DFT results

crystal	space group	system	theory	result
Ba4Al2Te2S5	P4/mbm	(100) surface	r²SCAN	ionization potential (IP) 5.04 eV
PbNiCe	Pnma	-	r²SCAN	mass density 9.90 g cm⁻³; cohesion energy 4.27 eV atom⁻¹; D(E<sub>F</sub>) 0.97 per eV per atom
α-V<sub>2</sub>CoO<sub>6</sub>	-	(201) facet	r2SCAN+U	γ<sub>surf</sub> 0.61 J m-2
Fe2VSi	Fm-3m	(331) surface	r²SCAN	E<sub>vac</sub> − E<sub>F</sub> 4.08 eV
Ti8W2Ir	C2/m	-	r²SCAN	B<sub>0</sub> 158 GPa
MoCa<sub>3</sub>N<sub>4</sub>	Pmn2<sub>1</sub>	-	HSE06 with spin-orbit coupling where it matters, at 300 K	n-type DOS effective mass m<sub>d</sub>* at the HSE06 level 1.74 m₀
Sc<sub>17</sub>B<sub>36</sub>Te	R-3m	-	r²SCAN	mean atomic volume 10.1 A^3/atom
Ta<sub>2</sub>Ba<sub>2</sub>O<sub>7</sub>	Cmcm	-	r2SCAN+rVV10	formation energy from the elements -3.35 eV atom⁻¹